Simulation summary

Calculations on the B-decorated Σ17 [001](530) symmetric tilt GB of bcc-W (interstitial, 3.42 solute atoms per nm²) with r2SCAN + Landauer transport (remark: this method missed its lab check on pure metals' clean boundaries; the solute changed the boundary's structure; the functionals differ widely on the added resistance; may not be converged) yield a change in specific resistance relative to the clean grain boundary of -0.12 fΩ m², an ASR (area-specific resistance) of 1.42 fΩ m², a R̄ of 54.4 % and a ballistic Landauer conductance per unit area of 0.3824 ×10¹⁵ S/m².

With LAK + Landauer transport, we obtain for Ag at the (10-13)[1-210] symmetric tilt grain boundary in hcp Ru (substituting for Ru, 2.25 solute atoms per nm²) (remark: the same calculation in r2SCAN missed its lab check on pure metals' clean boundaries; may not be converged) a change in specific resistance relative to the clean grain boundary of 0.142 fΩ m², an ASR (area-specific resistance) of 0.461 fΩ m², a R̄ of 44.9 % and a ballistic Landauer conductance per unit area of 0.9734 ×10¹⁵ S/m².

Calculations on Mo at the Σ3 (111)[1-10] symmetric tilt grain boundary (coherent twin) in fcc Ir (substituting for Ir, 3.12 solute atoms per nm²) with PBEsol+SOC + Landauer transport (remark: the same calculation in r2SCAN missed its lab check on pure metals' clean boundaries; may not be converged) yield a change in specific resistance relative to the clean grain boundary of 0.17 fΩ m², an ASR (area-specific resistance) of 0.307 fΩ m², a R̄ of 35.8 % and a ballistic Landauer conductance per unit area of 1.164 ×10¹⁵ S/m².